Rb₂PbI₄ (space group C2/m, #12) by MACE-MPA-0 (machine-learned potential) => G_Hill 5.25 GPa, Hill-averaged Young's modulus 13.69 GPa, Voigt-Reuss-Hill Poisson ratio ν_VRH 0.303, polycrystalline longitudinal sound velocity 2.070 km s⁻¹, polycrystalline shear wave velocity 1.101 km s⁻¹, ΘD (elastic) 100.4 K
LiIrAs₂O₆ (space group R3, #146) by MACE-MPA-0 (machine-learned potential) (remark: doubtful: it relaxed to a cell whose proportions differ from the given one's by over 8%) => G_Hill 12.47 GPa, Hill-averaged Young's modulus 32.57 GPa, elastic constant C11 102.3 GPa, elastic constant C12 40.28 GPa, elastic constant C13 0.01 GPa, elastic constant C33 29.81 GPa
Rb₂GeCl₅Br (space group I4mm, #107) by GGA-PBEsol => G_Hill 7.20 GPa, Hill-averaged Young's modulus 18.25 GPa, elastic constant C11 23.62 GPa, elastic constant C12 5.94 GPa, elastic constant C13 9.72 GPa, elastic constant C33 19.29 GPa
Nb₈Pd (space group I4/mmm, #139) by MACE-MPA-0 (machine-learned potential) => G_Hill 33.43 GPa, Hill-averaged Young's modulus 94.37 GPa, elastic constant C11 257.5 GPa, elastic constant C12 143.3 GPa, elastic constant C13 137.7 GPa, elastic constant C33 247.3 GPa
Ca₆Mg₂CuAg₃ (space group I4mm, #107) by PET-OMat-S (machine-learned potential) => G_Hill 13.53 GPa, Hill-averaged Young's modulus 35.18 GPa, highest zone-center phonon frequency of the computed cell 190.8 1/cm, enthalpy of mixing ΔH_mix from the P4/mmm end members Ca₃MgAg₂ and Ca₃MgCu₂ 3.789 meV atom⁻¹, Voigt-Reuss-Hill Poisson ratio ν_VRH 0.300, polycrystalline longitudinal sound velocity 3.699 km s⁻¹
CoNiGeSi (space group Pmc2₁, #26) by SevenNet-0 (machine-learned potential) => G_Hill 43.67 GPa, Hill-averaged Young's modulus 120.2 GPa, Voigt-Reuss-Hill Poisson ratio ν_VRH 0.376, polycrystalline longitudinal sound velocity 5.518 km s⁻¹, polycrystalline shear wave velocity 2.461 km s⁻¹, ΘD (elastic) 355.5 K
Y2Zn (space group I4/mcm) by MACE-MPA-0 (machine-learned potential) => G_Hill 15.14 GPa, Hill-averaged Young's modulus 40.69 GPa, elastic constant C11 59.88 GPa, elastic constant C12 49.13 GPa, elastic constant C13 30.38 GPa, elastic constant C33 55.60 GPa
AuGaTe₂ (space group I4̄2d, #122) by PBEsol+SOC => G_Hill 20.32 GPa, Hill-averaged Young's modulus 54.24 GPa, elastic constant C11 72.41 GPa, elastic constant C12 46.76 GPa, elastic constant C13 45.99 GPa, elastic constant C33 69.58 GPa
PbGeO₄ (space group P2₁/c, #14) by GGA-PBEsol => G_Hill 79.15 GPa, Hill-averaged Young's modulus 207.9 GPa, highest zone-center phonon frequency of the computed cell 685.4 1/cm, Voigt-Reuss-Hill Poisson ratio ν_VRH 0.313, polycrystalline longitudinal sound velocity 5.721 km s⁻¹, polycrystalline shear wave velocity 2.984 km s⁻¹
CdHgZnS₃ (space group P3m1, #156) by PET-MAD-S 1.6 (machine-learned potential) => G_Hill 18.31 GPa, Hill-averaged Young's modulus 49.98 GPa, elastic constant C11 86.64 GPa, elastic constant C12 46.34 GPa, elastic constant C13 44.97 GPa, elastic constant C33 111.2 GPa
CdGaBiSe (space group R3m, #160) by PET-OMat-S (machine-learned potential) => G_Hill 17.36 GPa, Hill-averaged Young's modulus 45.10 GPa, elastic constant C11 64.42 GPa, elastic constant C12 25.56 GPa, elastic constant C13 21.39 GPa, elastic constant C33 70.69 GPa
MgZnSi₂P₄ (space group I4̄, #82) by PET-MAD-S 1.6+D3(BJ) (machine-learned potential) => G_Hill 44.30 GPa, Hill-averaged Young's modulus 112.5 GPa, highest zone-center phonon frequency of the computed cell 478.4 1/cm, enthalpy of mixing ΔH_mix from the I4̄2d end members MgSiP₂ and ZnSiP₂ 18.37 meV atom⁻¹, Voigt-Reuss-Hill Poisson ratio ν_VRH 0.270, polycrystalline longitudinal sound velocity 7.029 km s⁻¹
Zr₃NiCu₂Al₃ (space group P6̄2m, #189) by EAM (force field) => G_Hill 31.28 GPa, Hill-averaged Young's modulus 86.30 GPa, elastic constant C11 149.3 GPa, elastic constant C12 100.7 GPa, elastic constant C13 107.4 GPa, elastic constant C33 145.6 GPa
Sc₃Pd₂Al₃Si (space group P6̄2m, #189) by PET-OMAD-S (machine-learned potential) => G_Hill 50.54 GPa, Hill-averaged Young's modulus 130.6 GPa, elastic constant C11 175.0 GPa, elastic constant C12 65.43 GPa, elastic constant C13 84.33 GPa, elastic constant C33 129.8 GPa
Nb₂AsP (space group Imm2, #44) by SevenNet-0 (machine-learned potential) => G_Hill 59.93 GPa, Hill-averaged Young's modulus 160.1 GPa, Voigt-Reuss-Hill Poisson ratio ν_VRH 0.336, polycrystalline longitudinal sound velocity 5.864 km s⁻¹, polycrystalline shear wave velocity 2.915 km s⁻¹, ΘD (elastic) 377.5 K
KCaAs (space group P4/nmm, #129) by GGA-PBEsol => G_Hill 10.96 GPa, Hill-averaged Young's modulus 28.45 GPa, elastic constant C11 47.99 GPa, elastic constant C12 3.35 GPa, elastic constant C13 17.62 GPa
KSrMg4 (space group F-43m) by MACE-MPA-0 (machine-learned potential) => G_Hill 12.16 GPa, Hill-averaged Young's modulus 30.51 GPa, elastic constant C11 36.20 GPa, elastic constant C12 13.04 GPa, elastic constant C44 12.56 GPa, Voigt-Reuss-Hill Poisson ratio ν_VRH 0.255
SnHg₂Se₂Te (space group Imm2, #44) by r²SCAN (remark: doubtful: it relaxed to a cell whose proportions differ from the given one's by over 8%) => G_Hill 10.18 GPa, Hill-averaged Young's modulus 26.62 GPa, Voigt-Reuss-Hill Poisson ratio ν_VRH 0.307, polycrystalline longitudinal sound velocity 2.243 km s⁻¹, polycrystalline shear wave velocity 1.183 km s⁻¹
TaNiAs (space group P6₃/mmc, #194) by PET-OMat-S (machine-learned potential) => G_Hill 51.80 GPa, Hill-averaged Young's modulus 142.2 GPa, elastic constant C11 282.3 GPa, elastic constant C12 179.2 GPa, elastic constant C13 159.7 GPa, elastic constant C33 181.8 GPa
Hg2Br3I (space group Cm) by BEEF-vdW => G_Hill 2.37 GPa, Hill-averaged Young's modulus 6.02 GPa, Voigt-Reuss-Hill Poisson ratio ν_VRH 0.272
Hf₄GeSi (space group I422, #97) by PET-MAD-S 1.6 (machine-learned potential) => G_Hill 85.78 GPa, Hill-averaged Young's modulus 207.9 GPa, elastic constant C11 223.0 GPa, elastic constant C12 73.91 GPa, elastic constant C13 65.94 GPa, elastic constant C33 224.7 GPa
NaY₂AgSe₄ (space group P2/m, #10) by PET-OMAD-S+D3(BJ) (machine-learned potential) => G_Hill 26.00 GPa, Hill-averaged Young's modulus 67.76 GPa, Voigt-Reuss-Hill Poisson ratio ν_VRH 0.303, polycrystalline longitudinal sound velocity 4.021 km s⁻¹, polycrystalline shear wave velocity 2.137 km s⁻¹, ΘD (elastic) 250.8 K
Sc4AuIn3 (space group P4/mmm) by PET-MAD-S 1.6 (machine-learned potential) => G_Hill 33.17 GPa, Hill-averaged Young's modulus 85.04 GPa, elastic constant C11 102.9 GPa, elastic constant C12 27.53 GPa, elastic constant C13 58.49 GPa, elastic constant C33 97.12 GPa
Cu3TaSeS2Te (space group Cm) by PET-OMat-S (machine-learned potential) => G_Hill 23.40 GPa, Hill-averaged Young's modulus 57.76 GPa, highest zone-center phonon frequency of the computed cell 394.0 1/cm, enthalpy of mixing ΔH_mix from the R3m end members Cu₃TaS₃Te and Cu₃TaSe₃Te -0.364 meV atom⁻¹, Voigt-Reuss-Hill Poisson ratio ν_VRH 0.234, polycrystalline longitudinal sound velocity 3.408 km s⁻¹
CsRb₃Te₂ (space group P4̄m2, #115) by SevenNet-l3i5+D3(BJ) (machine-learned potential) => G_Hill 4.68 GPa, Hill-averaged Young's modulus 12.45 GPa, elastic constant C11 18.38 GPa, elastic constant C12 9.70 GPa, elastic constant C13 8.76 GPa, elastic constant C33 19.39 GPa
Sc3GaSe4Te2 (space group C2) by GGA-PBEsol => G_Hill 19.06 GPa, Hill-averaged Young's modulus 49.72 GPa, highest zone-center phonon frequency of the computed cell 265.3 1/cm, Voigt-Reuss-Hill Poisson ratio ν_VRH 0.304, polycrystalline longitudinal sound velocity 3.678 km s⁻¹, polycrystalline shear wave velocity 1.951 km s⁻¹
BiSbSTe2 (space group P2/m) by PET-OMat-S+D3(BJ) (machine-learned potential) => G_Hill 19.19 GPa, Hill-averaged Young's modulus 48.86 GPa, highest zone-center phonon frequency of the computed cell 202.9 1/cm, Voigt-Reuss-Hill Poisson ratio ν_VRH 0.273
BaPbHf2O6 (space group Imm2) by r²SCAN => G_Hill 89.78 GPa, Hill-averaged Young's modulus 227.0 GPa, Voigt-Reuss-Hill Poisson ratio ν_VRH 0.264, polycrystalline longitudinal sound velocity 5.502 km s⁻¹, polycrystalline shear wave velocity 3.115 km s⁻¹
MgPtGa₃ (space group I4mm, #107) by PET-OMAD-S (machine-learned potential) => G_Hill 27.00 GPa, Hill-averaged Young's modulus 72.95 GPa, elastic constant C11 94.33 GPa, elastic constant C12 80.20 GPa, elastic constant C13 50.01 GPa, elastic constant C33 200.8 GPa
LiAgGa₂S₄ (space group I4̄2m, #121) by GGA-PBEsol => G_Hill 22.91 GPa, Hill-averaged Young's modulus 60.90 GPa, elastic constant C11 78.50 GPa, elastic constant C12 56.83 GPa, elastic constant C13 45.77 GPa
MgBe₂As₂ (space group P3̄m1, #164) by r²SCAN => G_Hill 52.37 GPa, Hill-averaged Young's modulus 129.7 GPa, elastic constant C11 180.7 GPa, elastic constant C12 41.86 GPa, elastic constant C13 33.54 GPa
InGaAl₄N₆ (space group Cm, #8) by GGA-PBEsol => G_Hill 100.4 GPa, Hill-averaged Young's modulus 255.2 GPa, Voigt-Reuss-Hill Poisson ratio ν_VRH 0.271, Vickers hardness (empirical model) 15.16 GPa, polycrystalline longitudinal sound velocity 8.348 km s⁻¹